Simulation summary

1. an O vacancy near the interface of amorphous SiO2 on β-Ga2O3(-201), 3.7 Å into the β-Ga2O3 from interface 1, at a site bonded to 3 Ga: TASK (remark: one site in one model; a nearby site is lower; a lower state of another sort isn't counted; not converged with the cell's size; the same calculation in HSE06 missed its lab check) (+2/0) CTL referenced to the VBM of β-Ga2O3 1.96 eV